DFT results

Ca4N2Se in Cmcm / DFT-HSE06 / calculated minimum direct energy gap: 1.90 eV / calculated Eg^SOC: 1.75 eV
V2CoIr in P4/mmm / DFT-r2SCAN / reflectance at a wavelength of 450 nm: 64 % / reflectance at a wavelength of 550 nm: 65 % / reflectance at a wavelength of 633 nm: 66 % / reflectance at a wavelength of 650 nm: 66 %
Mg3Ga8 in C2/m / DFT-r2SCAN / plasma frequency ωp: 7.30 eV / vF,rms: 10.7 ×10⁵ m/s / ρλ: 10.4 ×10⁻¹⁶ Ω m² / smallest intraband plasma frequency: 6.78 eV / maximum plasma energy ħω_p: 7.74 eV / ρλ along the most favorable axis: 9.29 ×10⁻¹⁶ Ω m²
PdCuAl in Cmcm / DFT-r2SCAN / G-modulus: 58.0 GPa / elastic modulus: 156 GPa / Poisson ratio (ν): 0.34 / ρ: 8.19 g/cc / bulk modulus (K): 165 GPa / universal anisotropy index A^U: 2.4
Mg2Ni3Si2 in Pmma / DFT-r2SCAN / (ρλ)_max (worst transport axis): 27.2 ×10⁻¹⁶ Ω m²
Ca2Ga3Si in Cm / DFT-r2SCAN / ⟨q_Bader⟩(Ca): 1.33 e / ⟨q_Bader⟩(Ga): -0.54 e / ⟨q_Bader⟩(Si): -1.02 e
PdSbTe4 in P2/m / r2SCAN+rVV10 / lightness in the CIE L*a*b* color space: 89 / CIELAB red-green coordinate a*: 1 / b* (CIELAB color): 5 / CIELAB chroma C*: 6
Tl2Sr2NpO6 in C2/m / DFT-r2SCAN / magnetic polarization J: 0.054 T
Zr4Ru7Ge6 in Im-3m / DFT-r2SCAN / G-modulus: 116 GPa / elastic modulus: 291 GPa / Poisson ratio (ν): 0.26 / ρ: 9.30 g/cc / bulk modulus (K): 202 GPa / universal anisotropy index A^U: 0.00
MgFeP4O12 in C2/c / DFT-HSE06 / calculated energy gap: 4.49 eV
AgCd in Pm-3m / DFT-r2SCAN / ε″ (interband, 3 eV): 9.9 / ε″ (interband, 5 eV): 2.1
Na2TiVO5 in Cmc21 / r2SCAN+U / shortest V–O distance: 1.67 Å / shortest Ti–O distance: 1.80 Å / shortest Na–O distance: 2.29 Å